compound & space group & system & functional & Δz above the unrelaxed step-edge atoms [Å] & lateral distance from the unrelaxed step edge (positive towards the lower terrace) [Å] & shortest palladium-copper distance [Å] \\
\hline
Cu & Fm-3m & solute Pd on the (100) surface, unreconstructed, with the step along [011], on the vicinal (9 -1 1) surface with terraces 11.4 Å wide, one Pd per 7.6 Å of step, with Pd attached to the step as an adatom & DFT (PBEsol) & -0.03 & 2.48 & 2.48 \\